Calculated properties

Q: What does DFT-HSE06 give for Li2CaZrF8 [I-4m2]?
A: The magnetization M is 0.00 μB/atom.

Q: What does r2SCAN+rVV10 give for CuCsTeS7 [#5]?
A: The magnetization M is 0.00 μB/atom.

Task: estimate the DFT-HSE06 result for Cu5NiCa6As6 [#189].
Answer: magnetization M 0.00 μB/atom

Task: estimate the DFT-r2SCAN result for Be2CuPt [#123].
Answer: magnetization M 0.00 μB/atom

Task: estimate the DFT-r2SCAN result for Al17PdCo21Te2 [#107] (remark: the magnetic order is undecided).
Answer: magnetization M 0.22 μB/atom

Q: What does DFT-HSE06 give for w-AlN?
A: The magnetization M is 0.00 μB/atom.

Task: estimate the DFT-HSE06 result for ZnMgS2 [#156].
Answer: magnetization M 0.00 μB/atom

Q: What does DFT-r2SCAN give for ScFeP [Pnma]?
A: The magnetization M is 0.67 μB/atom.